Simulation summary

amorphous SiOCN network in which 11% of the atoms are hydrogen (simulation cell Si40O40N18C10H14), reaction Si-N + NH3 → Si-NH2 + H-N of one molecule with one Si-N bond, at one 1.77 Å bond picked as typical, with the attacked Si bonded to 1 O, 2 N and 1 C, and the leaving N to 3 Si at angles of 107° and 122° to the bond by transition-state theory on r2SCAN+rVV10 (remark: not checked against measurements; the glass is a bond-switching model; other bonds change too; may be several orders of magnitude too high; leaves out any barrier to the bond's final parting; no tunnelling or back reaction) -> log10 of the number of reactions per bond per second at 25 °C when equilibrated with the gas at 1 bar -55.4
zinc-blende BP (space group F-43m), O on P's site, charge -1, O relaxed off the site, no free-carrier scattering, 1e20 defects/cm³ by HSE06 (partly with r2SCAN force constants) + T-matrix and Boltzmann transport (remark: the same calculation in r2SCAN missed its lab check on dopants that give free carriers; from a small supercell, whose images affect the defect strongly) -> phononic thermal conductivity kph at 200 K 249 W/m·K, phononic thermal conductivity kph at 400 K 122 W/m·K, phononic thermal conductivity kph at 600 K 88.9 W/m·K
Br–W pair (neutral atoms, isolated), lowest electronic state found, classical scattering by the repulsive part of the potential, by centre-of-mass energy by scalar-relativistic Hartree-Fock (remark: not checked against measurements) -> σm at 100 eV 5.07 Å², σm at 300 eV 3.19 Å², σm at 1000 eV 1.77 Å², σm at 3000 eV 0.982 Å²
amorphous In-Zn oxide (In:Zn = 1:1), O atom (bonded to 2 In and 2 Zn; 2.78 Å from the defect) at an O vacancy (charge 0; the missing O was bonded to 2 In and 3 Zn; nearest metals Zn at 1.7 Å, In at 2.0 Å, Zn at 2.2 Å, Zn at 2.6 Å and In at 2.6 Å) by r2SCAN (remark: not checked against measurements; a learned potential made the glass; with the core hole its sign may differ) -> initial-state contribution to the O 1s binding energy shift from the average over O atoms in the defect-free film 0.11 eV, initial-state contribution to the O 1s binding energy shift, referenced to the same atom with no defect present 0.16 eV